r2SCAN meta-GGA gives SrMg<sub>2</sub>O<sub>3</sub> (Immm) a static ε<sub>r</sub> of 14.1.
r2SCAN meta-GGA gives radium fluoride (Fm-3m) a static ε<sub>r</sub> of 7.8.
r2SCAN meta-GGA predicts that rock-salt terbium nitride has a static ε<sub>r</sub> of 179.0.
r2SCAN and HSE06 gives copper selenite (P-1) a static ε<sub>r</sub> of 6.5.